compound; symmetry; method; remark; ΔH_f [eV/atom]; experimental value
MgZnSb₂O₇; C2, no. 5; DFT (LDA); -; -1.70; -
Hf2CSb; R-3m; WC; doubtful: it includes the strain energy of another functional's geometry; -0.76; -
LaYW2N6; Amm2; DFT (LDA); -; -1.25; -
Sc3AlO; Pmmm; DFT (r2SCAN); -; -1.49; -
SrSiO3; Pm-3m; DFT (r2SCAN); -; -2.99; SrSiO3 (C2/c): formation enthalpy -1633.9 kJ/mol (298 K)
FeIr2Rh; I-4m2; PET-OMat-S (machine-learned potential); -; -0.07; -
BaCa₂S₃; Immm, no. 71; DFT (r2SCAN); -; -2.31; -
vanadium digermanide (VGe₂); I4/mmm, no. 139; hybrid DFT (HSE06); -; -0.13; -
Sn₂Bi₂Te₅; Cm, no. 8; DFT (LDA); -; -0.16; -
Cu2ZnSiS2Te2; Fmm2; DFT (r2SCAN); -; -0.39; -
Ti₃C₂As; P6₃/mmc, no. 194; hybrid DFT (HSE06); -; -1.05; -
TiPdP; P6̄2m, no. 189; vdW-DF2; -; -0.64; -
Mg2NiCu; P4/mmm; DFT (r2SCAN); -; -0.07; -
K2HgSiS3Se; Cm; N12; doubtful: it includes the strain energy of another functional's geometry; -0.73; -
KCuCdS₂; Cmme, no. 67; DFT (r2SCAN); -; -0.85; -
Ti₅NbN₆; P3̄m1, no. 164; DFT (r2SCAN); -; -1.82; -
AgAl₇; P1̄, no. 2; PET-OMAD-S (machine-learned potential); -; 0.02; -
LiYTe₂; I4₁/amd, no. 141; DFT (LDA); -; -1.31; -
Sc2Pd3Pt; R-3m; DFT (LDA); doubtful: it includes the strain energy of another functional's geometry; -0.76; -
Sn2Ge3C; P3m1; DFT (r2SCAN); -; 0.41; -
ordered Cs₀.₅Rb₀.₅HCl₂; I422, no. 97; PBEsol+D3(BJ); doubtful: it includes the strain energy of another functional's geometry; -1.44; -
LuZr3N4; Pm-3m; OFR2; -; -2.01; -
CoAs₂O₆; P3̄1m, no. 162; DFT (PBEsol); not the ground state; -1.15; -
Ba₂RhTaO₆; Fm3̄m, no. 225; WC; doubtful: it includes the strain energy of another functional's geometry; -2.54; -
TiPt3S3Se5; Pm; DFT (LDA); doubtful: it includes the strain energy of another functional's geometry; -0.60; -
TiPdGe; P6̄2m, no. 189; DFT (r2SCAN); -; -0.71; -
Ta2SiC; P63/mmc; DFT (PBEsol); -; -0.61; -
IBr; P21/c; rVV10; -; -0.50; IBr (Cmc21): formation enthalpy -2.5 kcal/mol (from solid iodine and liquid bromine, calorimetry)
RbNaCdSnCl₆; R3, no. 146; DFT (PBEsol); -; -1.42; -
Al₃BN₃Sb; P3m1, no. 156; DFT (PBEsol); -; -0.65; -
Cs2CuAuI6; I4/mmm; hybrid DFT (HSE06); -; -0.89; -
Sc2Ir; I4/mmm; DFT (r2SCAN); -; -0.76; -